praseodymium palladium silicide (PrPd2Si2) (I4/mmm, tetragonal) | r²SCAN | Drude plasma frequency 5.52 eV | root-mean-square Fermi velocity 7.07 ×10⁵ m/s | ρλ 11.7 ×10⁻¹⁶ Ω m² | minimum plasma frequency 4.78 eV | plasma frequency along the direction where it is highest 6.76 eV | product of resistivity and electron mean free path along the most favourable axis 8.21 ×10⁻¹⁶ Ω m²
Cu$_{5}$O$_{4}$(PO$_{4}$)$_{2}$ (P2$_{1}$/c, no. 14) | r²SCAN | Drude plasma frequency 0.64 eV | root-mean-square Fermi velocity 1.37 ×10⁵ m/s | ρλ 180 ×10⁻¹⁶ Ω m² | minimum plasma frequency 0.25 eV | plasma frequency along the direction where it is highest 1.01 eV | product of resistivity and electron mean free path along the most favourable axis 78.2 ×10⁻¹⁶ Ω m²
V$_{5}$Mo$_{4}$Rh (P4/mmm, no. 123) | r²SCAN | Drude plasma frequency 4.31 eV | root-mean-square Fermi velocity 3.94 ×10⁵ m/s | ρλ 11.8 ×10⁻¹⁶ Ω m² | minimum plasma frequency 3.33 eV | plasma frequency along the direction where it is highest 4.72 eV | product of resistivity and electron mean free path along the most favourable axis 9.98 ×10⁻¹⁶ Ω m²
La$_{5}$AuAl$_{19}$ (I4mm, no. 107) | r²SCAN | Drude plasma frequency 3.10 eV | root-mean-square Fermi velocity 3.89 ×10⁵ m/s | ρλ 22.6 ×10⁻¹⁶ Ω m² | minimum plasma frequency 2.62 eV | plasma frequency along the direction where it is highest 3.32 eV | product of resistivity and electron mean free path along the most favourable axis 20.2 ×10⁻¹⁶ Ω m²
ZrTi$_{2}$Nb$_{2}$ (P2/c, no. 13) | r²SCAN | Drude plasma frequency 2.57 eV | root-mean-square Fermi velocity 1.93 ×10⁵ m/s | ρλ 15.6 ×10⁻¹⁶ Ω m² | minimum plasma frequency 2.16 eV | plasma frequency along the direction where it is highest 2.82 eV | product of resistivity and electron mean free path along the most favourable axis 13.3 ×10⁻¹⁶ Ω m²
Y$_{2}$CuSn$_{4}$ (Amm2, no. 38) | r²SCAN | Drude plasma frequency 3.64 eV | root-mean-square Fermi velocity 6.66 ×10⁵ m/s | ρλ 27.0 ×10⁻¹⁶ Ω m² | minimum plasma frequency 2.40 eV | plasma frequency along the direction where it is highest 4.18 eV | product of resistivity and electron mean free path along the most favourable axis 21.4 ×10⁻¹⁶ Ω m²
FeCu$_{3}$ (R-3m, no. 166) | r²SCAN | Drude plasma frequency 7.07 eV | root-mean-square Fermi velocity 7.02 ×10⁵ m/s | ρλ 8.13 ×10⁻¹⁶ Ω m² | minimum plasma frequency 6.40 eV | plasma frequency along the direction where it is highest 7.38 eV | product of resistivity and electron mean free path along the most favourable axis 7.28 ×10⁻¹⁶ Ω m²
Ta$_{5}$Mo$_{4}$Co (P4/mmm, no. 123) | r²SCAN | Drude plasma frequency 5.24 eV | root-mean-square Fermi velocity 5.03 ×10⁵ m/s | ρλ 10.1 ×10⁻¹⁶ Ω m² | minimum plasma frequency 3.81 eV | plasma frequency along the direction where it is highest 5.83 eV | product of resistivity and electron mean free path along the most favourable axis 8.28 ×10⁻¹⁶ Ω m²
Sr$_{2}$Pd$_{5}$P$_{2}$ (P4/mmm, no. 123) | r²SCAN | Drude plasma frequency 3.21 eV | root-mean-square Fermi velocity 4.52 ×10⁵ m/s | ρλ 24.1 ×10⁻¹⁶ Ω m² | minimum plasma frequency 3.16 eV | plasma frequency along the direction where it is highest 3.30 eV | product of resistivity and electron mean free path along the most favourable axis 23.4 ×10⁻¹⁶ Ω m²
Ca$_{3}$RhGa$_{2}$ (Pnma, no. 62) | r²SCAN | Drude plasma frequency 2.92 eV | root-mean-square Fermi velocity 3.72 ×10⁵ m/s | ρλ 24.2 ×10⁻¹⁶ Ω m² | minimum plasma frequency 1.60 eV | plasma frequency along the direction where it is highest 4.50 eV | product of resistivity and electron mean free path along the most favourable axis 11.2 ×10⁻¹⁶ Ω m²
Sc$_{5}$Ru$_{4}$Pd (P4/mmm, no. 123) | r²SCAN | Drude plasma frequency 5.42 eV | root-mean-square Fermi velocity 6.04 ×10⁵ m/s | ρλ 11.0 ×10⁻¹⁶ Ω m² | minimum plasma frequency 5.18 eV | plasma frequency along the direction where it is highest 5.54 eV | product of resistivity and electron mean free path along the most favourable axis 10.3 ×10⁻¹⁶ Ω m²
Cu$_{5}$Al$_{2}$Si (Pbam, no. 55) | r²SCAN | Drude plasma frequency 6.04 eV | root-mean-square Fermi velocity 7.86 ×10⁵ m/s | ρλ 12.0 ×10⁻¹⁶ Ω m² | minimum plasma frequency 5.53 eV | plasma frequency along the direction where it is highest 6.31 eV | product of resistivity and electron mean free path along the most favourable axis 10.8 ×10⁻¹⁶ Ω m²
CaPt$_{2}$Sn$_{2}$ (P4/nmm, no. 129) | r²SCAN | Drude plasma frequency 4.96 eV | root-mean-square Fermi velocity 7.23 ×10⁵ m/s | ρλ 14.8 ×10⁻¹⁶ Ω m² | minimum plasma frequency 3.10 eV | plasma frequency along the direction where it is highest 5.66 eV | product of resistivity and electron mean free path along the most favourable axis 11.1 ×10⁻¹⁶ Ω m²
YRhAl$_{11}$ (C2/m, no. 12) | r²SCAN | Drude plasma frequency 5.47 eV | root-mean-square Fermi velocity 6.98 ×10⁵ m/s | ρλ 12.6 ×10⁻¹⁶ Ω m² | minimum plasma frequency 4.33 eV | plasma frequency along the direction where it is highest 6.56 eV | product of resistivity and electron mean free path along the most favourable axis 9.11 ×10⁻¹⁶ Ω m²
Y$_{3}$Pt$_{2}$ZnIn$_{3}$ (P-62m, no. 189) | r²SCAN | Drude plasma frequency 3.87 eV | root-mean-square Fermi velocity 6.02 ×10⁵ m/s | ρλ 21.4 ×10⁻¹⁶ Ω m² | minimum plasma frequency 2.75 eV | plasma frequency along the direction where it is highest 5.46 eV | product of resistivity and electron mean free path along the most favourable axis 12.3 ×10⁻¹⁶ Ω m²
Ba4SbTe2 (I41/amd) | r2SCAN+rVV10 | Drude plasma frequency 0.67 eV | root-mean-square Fermi velocity 1.89 ×10⁵ m/s | ρλ 215 ×10⁻¹⁶ Ω m² | minimum plasma frequency 0.64 eV | plasma frequency along the direction where it is highest 0.73 eV | product of resistivity and electron mean free path along the most favourable axis 185 ×10⁻¹⁶ Ω m²
ScPd$_{2}$Sb (I4/mmm, no. 139) | r²SCAN | Drude plasma frequency 1.85 eV | root-mean-square Fermi velocity 3.41 ×10⁵ m/s | ρλ 56.5 ×10⁻¹⁶ Ω m² | minimum plasma frequency 1.81 eV | plasma frequency along the direction where it is highest 1.92 eV | product of resistivity and electron mean free path along the most favourable axis 56.3 ×10⁻¹⁶ Ω m²
Ca$_{4}$AgZn$_{3}$ (Pmm2, no. 25) | r²SCAN | Drude plasma frequency 4.48 eV | root-mean-square Fermi velocity 5.56 ×10⁵ m/s | ρλ 14.5 ×10⁻¹⁶ Ω m² | minimum plasma frequency 3.49 eV | plasma frequency along the direction where it is highest 5.40 eV | product of resistivity and electron mean free path along the most favourable axis 10.3 ×10⁻¹⁶ Ω m²
Sc3NiC4 (Immm) | r²SCAN | Drude plasma frequency 2.63 eV | root-mean-square Fermi velocity 3.71 ×10⁵ m/s | ρλ 28.0 ×10⁻¹⁶ Ω m² | minimum plasma frequency 1.62 eV | plasma frequency along the direction where it is highest 3.33 eV | product of resistivity and electron mean free path along the most favourable axis 18.9 ×10⁻¹⁶ Ω m²
LaSc$_{4}$Se$_{6}$ (Cmcm, no. 63) | r²SCAN | Drude plasma frequency 2.72 eV | root-mean-square Fermi velocity 3.95 ×10⁵ m/s | ρλ 27.7 ×10⁻¹⁶ Ω m² | minimum plasma frequency 0.88 eV | plasma frequency along the direction where it is highest 3.30 eV | product of resistivity and electron mean free path along the most favourable axis 19.2 ×10⁻¹⁶ Ω m²
MnRh$_{6}$Zn$_{5}$ (Cmmm, no. 65) | r²SCAN | Drude plasma frequency 3.59 eV | root-mean-square Fermi velocity 3.53 ×10⁵ m/s | ρλ 14.9 ×10⁻¹⁶ Ω m² | minimum plasma frequency 3.22 eV | plasma frequency along the direction where it is highest 4.14 eV | product of resistivity and electron mean free path along the most favourable axis 11.2 ×10⁻¹⁶ Ω m²
YbNi$_{4}$P$_{2}$ (P4$_{2}$/mnm, no. 136) | r²SCAN | Drude plasma frequency 3.09 eV | root-mean-square Fermi velocity 2.38 ×10⁵ m/s | ρλ 13.7 ×10⁻¹⁶ Ω m² | minimum plasma frequency 2.87 eV | plasma frequency along the direction where it is highest 3.49 eV | product of resistivity and electron mean free path along the most favourable axis 11.6 ×10⁻¹⁶ Ω m²
CaNi$_{2}$Cu (R3m, no. 160) | r²SCAN | Drude plasma frequency 4.77 eV | root-mean-square Fermi velocity 5.42 ×10⁵ m/s | ρλ 12.8 ×10⁻¹⁶ Ω m² | minimum plasma frequency 3.20 eV | plasma frequency along the direction where it is highest 5.39 eV | product of resistivity and electron mean free path along the most favourable axis 9.98 ×10⁻¹⁶ Ω m²
Cu8Al2Si (C2/m) | r²SCAN | Drude plasma frequency 7.05 eV | root-mean-square Fermi velocity 9.64 ×10⁵ m/s | ρλ 9.94 ×10⁻¹⁶ Ω m² | minimum plasma frequency 6.70 eV | plasma frequency along the direction where it is highest 7.23 eV | product of resistivity and electron mean free path along the most favourable axis 9.44 ×10⁻¹⁶ Ω m²
Pd$_{3}$Zn$_{2}$ (P4/mmm, no. 123) | r²SCAN | Drude plasma frequency 6.19 eV | root-mean-square Fermi velocity 8.72 ×10⁵ m/s | ρλ 11.7 ×10⁻¹⁶ Ω m² | minimum plasma frequency 6.07 eV | plasma frequency along the direction where it is highest 6.44 eV | product of resistivity and electron mean free path along the most favourable axis 11.4 ×10⁻¹⁶ Ω m²
Au$_{5}$AlSn$_{4}$ (P-1, no. 2) | r²SCAN | Drude plasma frequency 6.76 eV | root-mean-square Fermi velocity 10.2 ×10⁵ m/s | ρλ 11.7 ×10⁻¹⁶ Ω m² | minimum plasma frequency 6.44 eV | plasma frequency along the direction where it is highest 7.05 eV | product of resistivity and electron mean free path along the most favourable axis 10.8 ×10⁻¹⁶ Ω m²
SrAuSn (P-6m2, no. 187) | r²SCAN | Drude plasma frequency 4.45 eV | root-mean-square Fermi velocity 8.22 ×10⁵ m/s | ρλ 21.9 ×10⁻¹⁶ Ω m² | minimum plasma frequency 3.65 eV | plasma frequency along the direction where it is highest 5.74 eV | product of resistivity and electron mean free path along the most favourable axis 13.1 ×10⁻¹⁶ Ω m²
Sn$_{4}$SbTe$_{2}$Se (P2/m, no. 10) | r2SCAN+rVV10 | Drude plasma frequency 4.43 eV | root-mean-square Fermi velocity 7.52 ×10⁵ m/s | ρλ 20.5 ×10⁻¹⁶ Ω m² | minimum plasma frequency 4.34 eV | plasma frequency along the direction where it is highest 4.50 eV | product of resistivity and electron mean free path along the most favourable axis 19.7 ×10⁻¹⁶ Ω m²
Sc$_{2}$Nb$_{2}$C$_{3}$ (C2/m, no. 12) | r²SCAN | Drude plasma frequency 3.61 eV | root-mean-square Fermi velocity 4.57 ×10⁵ m/s | ρλ 18.2 ×10⁻¹⁶ Ω m² | minimum plasma frequency 2.68 eV | plasma frequency along the direction where it is highest 4.15 eV | product of resistivity and electron mean free path along the most favourable axis 13.8 ×10⁻¹⁶ Ω m²
Pd$_{2}$InSn$_{2}$ (Pmmn, no. 59) | r²SCAN | Drude plasma frequency 5.47 eV | root-mean-square Fermi velocity 8.72 ×10⁵ m/s | ρλ 15.0 ×10⁻¹⁶ Ω m² | minimum plasma frequency 4.22 eV | plasma frequency along the direction where it is highest 5.99 eV | product of resistivity and electron mean free path along the most favourable axis 12.7 ×10⁻¹⁶ Ω m²
BaLaMg$_{2}$ (Pmm2, no. 25) | r²SCAN | Drude plasma frequency 2.71 eV | root-mean-square Fermi velocity 3.67 ×10⁵ m/s | ρλ 27.5 ×10⁻¹⁶ Ω m² | minimum plasma frequency 2.53 eV | plasma frequency along the direction where it is highest 2.89 eV | product of resistivity and electron mean free path along the most favourable axis 25.2 ×10⁻¹⁶ Ω m²
NiRh2Sn6 (P21/c) | r²SCAN | Drude plasma frequency 3.12 eV | root-mean-square Fermi velocity 4.54 ×10⁵ m/s | ρλ 25.0 ×10⁻¹⁶ Ω m² | minimum plasma frequency 2.60 eV | plasma frequency along the direction where it is highest 3.85 eV | product of resistivity and electron mean free path along the most favourable axis 18.0 ×10⁻¹⁶ Ω m²